Computed values

At the r2SCAN+D3(BJ)-ATM level, a neutral In-on-Rh antisite defect (InRh) in InRh2Mg [P4/mmm] (32-atom cell, μi = μi(pure element)) shows a ΔEf of 1.25 eV.
At the MACE-MPA-0 (machine-learned potential) level, neutral interstitial As (As_i) in AlInAsSb [R3m] (28-atom cell, μi = μi(pure element)) shows a ΔEf of 1.96 eV.
According to DFT (r2SCAN), a neutral Ni monovacancy (VNi) in Al3Ni2Ta [P4/mmm] (24-atom cell, μi = μi(pure element)) has a ΔEf of 1.16 eV.
At the DFT (r2SCAN) level, a neutral Bi monovacancy (VBi) in Bi2AuPt [R-3m] (28-atom cell, μi = μi(pure element)) shows a ΔEf of 1.36 eV.